DFT results

[HSE06, as a correction to r2SCAN+rVV10] wurtzite SiC (101̄0) surface, against: water: ionisation energy by HSE06 = 6.19 eV, electron affinity by HSE06 = 3.05 eV [expt.: SiC (4H, P63mc): electron affinity 3.2 eV; SiC (phase not stated): ionisation energy 6.5 eV (approximate value)]
[r²SCAN] Ca9Nb2O9 (I4/mmm): volume = 14.4 Å³/atom
[r²SCAN] Ca1 Hg2 O2 (C2/c, #15): magnetic moment = 0.00 μB/atom
[TASK] LiB2PN4 (I-42m): calculated excess of the least direct gap over the band gap in TASK = 0.21 eV
[r²SCAN] Bi2 O7 Y2 (C222₁, #20): calculated band gap = 1.58 eV
[GGA-PBEsol] Pt4 Y1 Zn1 (211) surface (F4̄3m, #216): surface energy = 1.68 J/m2
[r²SCAN] ordered In₀.₅Ga₁.₅O₃ (Cm, #8): density = 6.12 g/cm³, energy above competing phases = 23 meV/atom, cohesive energy = 4.80 eV/atom
[r²SCAN] CsSc4GeO2Te2 (P4/mmm), (001) surface: work function = 0.90 eV
[r²SCAN] Br2 Fe3 Ge1 Mn1 Te2 (P3m1, #156): formation energy = -0.45 eV/atom
[r²SCAN] Fe24 Ti1 Zn7 (Cm, #8) (remark: the magnetic order is undecided): magnetic moment = 1.95 μB/atom
[GGA-PBEsol] C6 Co21 Si2 (Fm3̄m, #225): shear modulus = 122 GPa, Young's modulus = 322 GPa
[r²SCAN] Al1 N1 Y3 (110) surface (Pm3̄m, #221): work function = 2.63 eV
[r²SCAN] Al1 Au1 Pd2 (P4/mmm, #123): shear modulus = 50 GPa, Young's modulus = 136 GPa
[r2SCAN+rVV10, against HSE06's band edges] In2 Li2 Mg5 O9 (Cm, #8), vacancy on the Li sublattice (VLi): defect's acceptor level, above the valence-band top = 1.52 eV, defect's deepest level, from the nearer band edge = 1.52 eV
[r²SCAN] CaIrSi (P213), (221) surface: surface energy = 1.20 J/m2
[BEEF-vdW, on RPBE's structures] Au12 Cu56 Si9 (0001) surface (R3̄, #148), slab: large: adsorption energy of H by BEEF-vdW = 0.27 eV, adsorption energy of O by BEEF-vdW = 2.00 eV, adsorption energy of H less that of O by BEEF-vdW = -1.73 eV
[learned potential, on a structure that it relaxed and DFT didn't] Hg3 Pr1 Te1 (010) surface (Cmcm, #63), slab: large: adsorption energy of O by a learned potential, on a structure that it relaxed and DFT didn't = 2.88 eV, adsorption energy of OOH by a learned potential, on a structure that it relaxed and DFT didn't = 4.81 eV, adsorption energy of O less that of OOH by a learned potential, on a structure that it relaxed and DFT didn't = -1.93 eV
[r2SCAN+U] Mg1 O16 W5 (Pc, #7), element: O: energy of a vacancy of O in a face = 3.87 eV
[r2SCAN+rVV10] ordered Mg₀.₄Cd₀.₆Te₀.₂Se₀.₈ (100) surface (I4̄m2, #119): surface energy = 0.50 J/m2
[r²SCAN] Sr5In4 (C2/m), (100) surface (remark: on (100), N next to Sr, H to In and Sr): barrier to splitting gaseous NH3 in r2SCAN = 0.17 eV, barrier to splitting adsorbed NH3 in r2SCAN = 0.90 eV, transition-state energy for splitting NH3 in r2SCAN = 0.17 eV, energy of NH3's fragments side by side in r2SCAN = -1.29 eV
[r²SCAN] Mg3Ni2 (P4/mbm): magnetic moment = 0.00 μB/atom
[r²SCAN] O14 Ru4 Tl3 (C2, #5): formation energy = -0.98 eV/atom
[r²SCAN] Ba4 Si20 Zn3 (Pm3̄n, #223): magnetic moment = 0.00 μB/atom
[r2SCAN+U+rVV10] Fe9 Na7 O18 (P1̄, #2): Young's modulus = 140 GPa